Simulation summary

[r2SCAN] La₃Zn₂Ga [Cmmm, #65]: interband ε2 (0.5 eV) = 41, interband ε2 (0.75 eV) = 27, interband ε2 (1 eV) = 36, interband ε2 (1.25 eV) = 38, interband ε2 (1.5 eV) = 32, interband ε2 (2 eV) = 23
[r2SCAN] YMg₃Ni₂ [C2/m, #12]: interband ε2 (0.5 eV) = 111, interband ε2 (0.75 eV) = 55, interband ε2 (1 eV) = 37, interband ε2 (1.25 eV) = 26, interband ε2 (1.5 eV) = 20, interband ε2 (2 eV) = 15
[r2SCAN] Sc₂NiAu [Fm3̄m, #225]: interband ε2 (0.5 eV) = 15, interband ε2 (0.75 eV) = 8.0, interband ε2 (1 eV) = 5.9, interband ε2 (1.25 eV) = 4.0, interband ε2 (1.5 eV) = 4.5, interband ε2 (2 eV) = 8.2
[r2SCAN] NdBe₁₃ [Fm3̄c, #226]: interband ε2 (3 eV) = 13, interband ε2 (5 eV) = 10